DFT results

At the DFT (LDA) level, W4S2Te3Se3 (Pm) shows an average electron effective mass of 0.45 m_e.
According to rev-vdW-DF2, C14 ZrMn2 (P63/mmc) (spins ferromagnetic) has a net magnetization of 0.34 μB per atom.
At the HSE06+D3 level, Sb2OS2 (C2/m) shows a lattice parameter along the a axis of 10.99 angstrom, a unit cell dimension b of 4.021 angstrom, a unit-cell parameter c of 10.14 angstrom, a ρ of 4.915 g/cc, a mean nearest-neighbour (NN) spacing of 2.275 angstrom and a β (conventional cell) of 102.7 deg. In experiments on it, the density is 4.68 g/cm³ (kermesite).
At the DFT-PBEsol level, Al2FeSc6 (P-62m) shows a D(E) averaged from about 0.2 eV below to about 0.2 eV above EF of 1.254 states/eV per atom.
At the PET-OMat-S (machine-learned potential) level, In4B3P7 (Imm2) (under 3 GPa pressure) shows an atomic volume of 18.4 A^3/atom.
According to hybrid DFT (HSE06), TaZrTiSe6 (P3m1) (remark: doubtful: it includes the strain energy of another functional's geometry) has a heat of formation of -1.21 eV/atom.
According to DFT (r2SCAN), ZnMn6Ge (P-6m2) has a computed E_gap of 0.00 eV.
According to PBEsol+SOC, VZrHfS6 (P312) has a D(E) averaged from about 0.2 eV below to about 0.2 eV above EF of 0.513 states/eV per atom, a largest atomic spin magnetic moment of 1.027 μB and a largest magnitude of the atomic orbital moment μL of 0.020 μB.
At the DFT (r2SCAN) level, Fe6MnGe (P-6m2) shows a heat of formation of 0.09 eV/atom.
According to PET-OMAD-S (machine-learned potential), AlInNSb (Pmc21) has a lowest zone-center optical phonon frequency (negative if imaginary) of -77.58 cm^-1.
At the r2SCAN+D3(BJ) level, AgTe2O5 (C2/c) (-0.8% biaxial strain in the (001) plane) shows a D(E) averaged from about 0.4 eV below to about 0.4 eV above EF of 0.242 states/eV per atom, a strain energy per atom of 0.749 meV per atom and a mean biaxial stress (tension positive) of -0.887 GPa.
According to hybrid DFT (HSE06), Gd3O2F4 (I4/mmm) has a computed E_gap of 0.00 eV.
At the DFT (r2SCAN) level, Ca2FeMoO6 (P4/mmm) (remark: doubtful) shows a ρ of 4.599 g/cc, a mean nearest-neighbour (NN) spacing of 2.091 angstrom, a lattice parameter along the a axis of 5.513 angstrom, a unit-cell parameter c of 3.896 angstrom and an average nearest-neighbor distance at the 12-coordinate Ca site of 2.756 angstrom.
According to DFT (r2SCAN), RuIrO4 (Cmmm) (+1% uniaxial strain along [010]) has a longest Ru–neighbour distance in the first coordination sphere of 1.984 angstrom and an avg. transverse strain εT of -0.173 %.
According to DFT-PBEsol, NiMn7 (Pmmm) (remark: doubtful) has a lattice parameter along the a axis of 2.472 angstrom, a unit cell dimension b of 4.940 angstrom, a unit-cell parameter c of 6.906 angstrom, a ρ of 8.729 g/cc, a mean nearest-neighbour (NN) spacing of 2.449 angstrom and a shortest center-to-vertex distance in the Ni coordination polyhedron of 2.468 angstrom.
According to DFT-PBEsol, Y2SiSe (R-3m) has a lowest zone-center optical phonon frequency (negative if imaginary) of 135.5 cm^-1.